Simulation summary

orthorhombic CuAsTe3 (space group Cmc21) / PBEsol (remark: without LO-TO splitting) / ω_max(Γ): 193 1/cm
hexagonal MnTi6P2 (space group P-62m) / PBEsol (remark: without LO-TO splitting) / ω_max(Γ): 356 1/cm
BaH2TeO2F4 (space group Pmn21) / SevenNet-0 (machine-learned potential) (remark: without LO-TO splitting) / ω_max(Γ): 3436 1/cm
tetragonal Al3Rh2Nb (space group P4/mmm) / PBEsol (remark: without LO-TO splitting) / ω_max(Γ): 397 1/cm